r²SCAN+rVV10 with HSE06 band edges predicts that P213 RuSi(110) on F-43m GaP(110) has a valence band offset ΔEv (positive if lower in the substrate) of 0.979 eV and a conduction band offset ΔEc (positive if lower in the substrate) of -0.537 eV.

r²SCAN+rVV10 with HSE06 band edges predicts that the tetragonal AgAlS2(101)/cubic BaSnO3(110) heterointerface, fit 2 has a valence band offset ΔEv (positive if lower in the substrate) of 2.15 eV and a conduction band offset ΔEc (positive if lower in the substrate) of 2.76 eV.

r²SCAN+rVV10 with HSE06 band edges gives the cubic KCl(100)/tetragonal Ba2HfS4(001) heterointerface a valence band offset ΔEv (positive if lower in the substrate) of -2.60 eV and a conduction band offset ΔEc (positive if lower in the substrate) of 2.37 eV.

r²SCAN+rVV10 with HSE06 band edges predicts that the rhombohedral InF3(01-12)/tetragonal AlGaAs2(100) [zincblende (110)] heterointerface has a valence band offset ΔEv (positive if lower in the substrate) of -5.60 eV and a conduction band offset ΔEc (positive if lower in the substrate) of -0.911 eV.

r²SCAN+rVV10 with HSE06 band edges predicts that the orthorhombic Si2N2O(010)/cubic BaSnO3(100) heterointerface has a valence band offset ΔEv (positive if lower in the substrate) of 0.822 eV and a conduction band offset ΔEc (positive if lower in the substrate) of 4.89 eV.

r²SCAN+rVV10 with HSE06 band edges predicts that the tetragonal SnO(001)/tetragonal ZnGa2S4(100) heterointerface has a valence band offset ΔEv (positive if lower in the substrate) of 3.21 eV and a conduction band offset ΔEc (positive if lower in the substrate) of -0.117 eV.

r²SCAN+rVV10 with HSE06 band edges predicts that P63/mmc MoS2(0001) on Immm RbO(013) has a valence band offset ΔEv (positive if lower in the substrate) of -0.401 eV and a conduction band offset ΔEc (positive if lower in the substrate) of -2.45 eV.

r²SCAN+rVV10 with HSE06 band edges predicts that R-3 MgTiO3(01-12) on Fm-3m CaF2(110) has a valence band offset ΔEv (positive if lower in the substrate) of 2.29 eV and a conduction band offset ΔEc (positive if lower in the substrate) of -1.94 eV.

r²SCAN+rVV10 with HSE06 band edges gives the trigonal ZrS2(0001)/trigonal CaMg2Bi2(0001) heterointerface, fit 2 a valence band offset ΔEv (positive if lower in the substrate) of -1.83 eV and a conduction band offset ΔEc (positive if lower in the substrate) of -0.728 eV.

r²SCAN+rVV10 with HSE06 band edges predicts that the orthorhombic YCuS2(001)/cubic GaAs(111)A heterointerface, fit 3 has a valence band offset ΔEv (positive if lower in the substrate) of -1.90 eV and a conduction band offset ΔEc (positive if lower in the substrate) of -0.553 eV.

r²SCAN+rVV10 with HSE06 band edges predicts that P-3m1 SrMg2Bi2(0001) on Fd-3m Ge(111) has a valence band offset ΔEv (positive if lower in the substrate) of 0.298 eV and a conduction band offset ΔEc (positive if lower in the substrate) of 0.192 eV.

r²SCAN+rVV10 with HSE06 band edges gives F-43m ZnS(110) on F-43m BeS(110) a valence band offset ΔEv (positive if lower in the substrate) of 0.125 eV and a conduction band offset ΔEc (positive if lower in the substrate) of -0.549 eV.